When an O atom (bonded to 1 Ga and 2 Zn; 2.79 Å from the defect) at an O vacancy holding one H (charge -1; as H on metal; the missing O was bonded to 3 Ga; nearest metals Ga at 1.6 Å, Ga at 2.1 Å, Ga at 2.2 Å, Zn at 3.2 Å and Ga at 3.6 Å) in amorphous GaZnO_x (Ga/Zn = 5/1) is calculated with HSE06 on r²SCAN geometries (remark: such values missed their lab check; a learned potential made the glass; metals trap two of the electrons), the electric quadrupole coupling constant C_Q of the O-17 nucleus is 5.10 MHz. When an O atom (bonded to 4 Ga; 3.53 Å from the defect) at interstitial H (charge +1; as a hydroxyl; nearest metals Ga at 2.3 Å, Ga at 2.6 Å, Ga at 2.8 Å, Ga at 2.8 Å and Ga at 2.8 Å) in amorphous InGaO_x (In/Ga = 1/5) is calculated with LAK on r²SCAN geometries (remark: such values missed their lab check; a learned potential made the glass), the electric quadrupole coupling constant C_Q of the O-17 nucleus is -4.44 MHz. We ran LAK on r²SCAN geometries on an O atom (bonded to 1 Ga and 3 Zn; 2.61 Å from the defect) at interstitial H (charge +1; as a hydroxyl; nearest metals Ga at 2.4 Å, Zn at 2.5 Å, Zn at 2.5 Å, Zn at 2.7 Å and Zn at 2.7 Å) in amorphous GaZnO_x (Ga/Zn = 1/2) (remark: such values missed their lab check; a learned potential made the glass; includes a lasting rearrangement of the glass) and found that its electric quadrupole coupling constant C_Q of the O-17 nucleus is 2.32 MHz. We ran HSE06 on r²SCAN geometries on an O atom (bonded to 2 In and 2 Zn; 3.97 Å from the defect) at an O vacancy (charge 0; the missing O was bonded to 2 In, 1 Ga and 1 Zn; nearest metals In at 1.9 Å, Ga at 2.2 Å, Zn at 2.4 Å, In at 2.8 Å and Ga at 3.5 Å) in a-InGaZnO (In:Ga:Zn = 2:3:1) (remark: such values missed their lab check; a learned potential made the glass) and found that its electric quadrupole coupling constant C_Q of the O-17 nucleus is 2.23 MHz. When an O atom (bonded to 3 In and 1 Zn; to 2 In and 1 Zn without the defect; 3.33 Å from the defect) at interstitial H (charge -1; as a hydroxyl; nearest metals In at 2.4 Å, Zn at 2.5 Å, In at 2.7 Å, In at 2.9 Å and In at 2.9 Å) in amorphous InZnO_x (In/Zn = 5/1) is calculated with r2SCAN (remark: such values missed their lab check; a learned potential made the glass; it may ionize in a larger cell; metals trap two of the electrons, and in HSE06 such forms are almost never as stable as charge +1), the electric quadrupole coupling constant C_Q of the O-17 nucleus is -1.25 MHz and the quadrupolar asymmetry parameter ηQ is 0.38. We ran HSE06 on r²SCAN geometries on an O atom (bonded to 1 Ga and 2 Zn; 3.93 Å from the defect) at an O vacancy (charge +2; the missing O was bonded to 2 Ga and 1 Zn; nearest metals Ga at 2.0 Å, Ga at 2.1 Å, Zn at 2.1 Å, Ga at 2.2 Å and Ga at 3.2 Å) in amorphous GaZnO_x (Ga/Zn = 1/1) (remark: such values missed their lab check; a learned potential made the glass; includes a lasting rearrangement of the glass) and found that its electric quadrupole coupling constant C_Q of the O-17 nucleus is 5.72 MHz. When an O atom (bonded to 1 In and 2 Ga; 3.93 Å from the defect) at interstitial H (charge -1; as H on metal; nearest metals In at 1.8 Å, In at 2.0 Å, Ga at 2.7 Å, Ga at 2.9 Å and Ga at 3.0 Å) in amorphous In-Ga oxide (In:Ga = 1:2) is calculated with r2SCAN (remark: such values missed their lab check; a learned potential made the glass; usually not the lowest form at this charge), the electric quadrupole coupling constant C_Q of the O-17 nucleus is -5.33 MHz and the quadrupolar asymmetry parameter ηQ is 0.61. We ran LAK on r²SCAN geometries on an O atom (bonded to 1 In, 2 Ga and 1 Zn; 2.88 Å from the defect) at an O vacancy with two H 2.1 and 4.1 Å away (charge +2; as one H on metal and a hydroxyl; the missing O was bonded to 1 In and 2 Ga; the metals nearest to the vacant site are Ga at 2.4 Å, In at 2.5 Å, Ga at 2.6 Å, In at 3.2 Å and In at 3.3 Å) in a-InGaZnO (In:Ga:Zn = 3:2:1) (remark: such values missed their lab check; a learned potential made the glass; the sign means little, as η is near 1) and found that its electric quadrupole coupling constant C_Q of the O-17 nucleus is -2.14 MHz. When an O atom (bonded to 2 Ga and 1 Zn; 2.81 Å from the defect) at an O vacancy (charge 0; the missing O was bonded to 3 Ga; nearest metals Ga at 1.4 Å, Ga at 1.6 Å, Ga at 2.0 Å, Zn at 3.4 Å and Ga at 3.5 Å) in amorphous GaZnO_x (Ga/Zn = 2/1) is calculated with LAK on r²SCAN geometries (remark: such values missed their lab check; a learned potential made the glass), the electric quadrupole coupling constant C_Q of the O-17 nucleus is 5.58 MHz. We ran r2SCAN on an O atom (bonded to 3 In; 2.91 Å from the defect) at interstitial H (charge -1; as H on metal; nearest metals Zn at 1.7 Å, In at 1.9 Å, In at 2.7 Å, In at 3.1 Å and In at 3.2 Å) in amorphous In-Zn oxide (In:Zn = 2:1) (remark: such values missed their lab check; a learned potential made the glass; usually not the lowest form at this charge) and found that its electric quadrupole coupling constant C_Q of the O-17 nucleus is 4.24 MHz and its quadrupolar asymmetry parameter ηQ is 0.59. We ran LAK on r²SCAN geometries on an O atom (bonded to 2 In and 1 Ga; 2.60 Å from the defect) at an O vacancy holding two H (charge 0; as two H on metals; the missing O was bonded to 3 In and 1 Ga; nearest metals In at 1.9 Å, In at 2.1 Å, Ga at 2.4 Å, In at 2.5 Å and In at 3.9 Å) in amorphous In-Ga oxide (In:Ga = 1:1) (remark: such values missed their lab check; a learned potential made the glass) and found that its electric quadrupole coupling constant C_Q of the O-17 nucleus is 4.44 MHz. We ran HSE06 on r²SCAN geometries on an O atom (neighbours In at 2.08 Å (which has 4 O), In at 2.26 Å (4 O), In at 2.26 Å (6 O); 2.29 Å from the defect) at an O vacancy (charge 0; the missing O was bonded to 4 In; nearest metals In at 1.8 Å, In at 1.9 Å, In at 2.3 Å, In at 2.8 Å and Zn at 3.8 Å) in a-InGaZnO (In:Ga:Zn = 3:1:1) (remark: such values missed their lab check; a learned potential made the glass; the structure isn't a minimum in HSE06; includes a lasting rearrangement of the glass) and found that its electric quadrupole coupling constant C_Q of the O-17 nucleus is 6.80 MHz and its quadrupolar asymmetry parameter ηQ is 0.33. We ran LAK on r²SCAN geometries on an O atom (bonded to 3 Ga; 2.45 Å from the defect) (the lower in coupling of 2 such) at an O vacancy holding two H (charge 0; as two H on metals; the missing O was bonded to 3 Ga; nearest metals Ga at 1.9 Å, Ga at 2.2 Å, Ga at 2.6 Å, Ga at 2.7 Å and Ga at 2.9 Å) in amorphous Ga2O3 (remark: such values missed their lab check; a learned potential made the glass) and found that its electric quadrupole coupling constant C_Q of the O-17 nucleus is 4.79 MHz. When an O atom (bonded to 1 Ga and 2 Zn at 1.84 to 1.98 Å) in amorphous In-Ga-Zn oxide (In:Ga:Zn = 1:3:6) (defect-free, quenched sample 8) is calculated with LAK on r²SCAN geometries (remark: such values missed their lab check; a learned potential made the glass; the sign means little, as η is near 1), the electric quadrupole coupling constant C_Q of the O-17 nucleus is -4.26 MHz. We ran HSE06 on r²SCAN geometries on an O atom (bonded to 3 In; 3.56 Å from the defect) at interstitial H (charge -1; as H on metal; nearest metals In at 1.9 Å, In at 2.7 Å, In at 2.9 Å, In at 3.1 Å and In at 3.2 Å) in In₂O₃ (amorphous) (remark: such values missed their lab check; a learned potential made the glass; usually not the lowest form at this charge; the sign means little, as η is near 1) and found that its electric quadrupole coupling constant C_Q of the O-17 nucleus is -3.77 MHz.